Simulation summary

tetragonal ScAsTe (space group P4/nmm), neutral tellurium vacancy (V_Te), 24-atom host supercell, chemical potentials taken from the elemental phases; optB88-vdW (remark: doubtful: it includes the strain energy of another functional's geometry); ΔEf: 1.65 eV
trigonal InGaSeTe (space group P3m1); r2SCAN+D3(BJ); average volume per atom: 30.0 Å³ per atom
MnFe2Si (space group Fm-3m), In substituting for Mn, 1 in 8; DFT-r2SCAN (remark: doubtful); electronic DOS in a window of about ±0.4 eV centered on the Fermi energy: 0.519 states/eV per atom; spin polarisation near the Fermi level: 58.49 %; net spin magnetisation per cell: 20 μ_B; largest local magnetic moment (spin contribution): 2.995 μ_B
La2InGe (space group Amm2), (110) surface, 9.4 Å film; PET-OMat-S (machine-learned potential); surface energy: 0.68 J m-2
Cd5ZnSe3Te3 (space group P3m1); TM; calculated largest gap near EF: 0.487 eV; calculated HOMO-LUMO energy gap ΔEHL: 0.487 eV
trigonal Mg2VI6 (space group P-31m), freestanding sheet, 1 monolayer; r2SCAN+D3(BJ); calculated energy band gap: 2.49 eV
triclinic Cr2Hf2C3 (space group P-1); BEEF-vdW; electronic DOS in a window of about ±0.4 eV centered on the Fermi energy: 0.572 states/eV per atom
La2Rh2Au (space group P4/mbm); r2SCAN+D3(BJ); average volume per atom: 21.8 Å³ per atom